Computed values

mBEEF gives Zn₂CuLaSi (Imm2) (remark: doubtful: it includes the strain energy of another functional's geometry) an energy of formation of -0.4 eV per atom.